compound & symmetry & functional & remark & formation energy [eV/atom] \\
\hline
CHfSW & No. 187 & PBEsol+SOC & doubtful: it includes the strain energy of another functional's geometry & -0.72 \\
TiCoAg & I4mm & BLYP & doubtful: it includes the strain energy of another functional's geometry & -0.05 \\
MgSe3Zn2 & No. 157 & PET-OMAD-S+D3(BJ) (machine-learned potential) & - & -0.78 \\
AgCu4Ti & No. 216 & r²SCAN+SOC & - & -0.04 \\
HfSe6Sn2 & No. 12 & DFT (LDA) & doubtful: it includes the strain energy of another functional's geometry & -0.61 \\
MgZn5S3Se3 & P3m1 & r²SCAN+D3(BJ)-ATM & doubtful: it includes the strain energy of another functional's geometry & -1.03 \\
Al3InN3P & No. 38 & hybrid DFT (HSE06) & - & -0.57 \\
AgGaY & No. 187 & hybrid DFT (HSE06) & doubtful: it includes the strain energy of another functional's geometry & -0.58 \\
BGaNSb & No. 156 & TM & doubtful: it includes the strain energy of another functional's geometry & 0.09 \\
BiMg2Na2Sb & No. 99 & DFT (PBEsol) & - & -0.46 \\
Br4I2Na2Pt & No. 2 & rVV10 & - & -1.09 \\
N5Sc3Y2 & No. 12 & mBEEF & - & -1.98 \\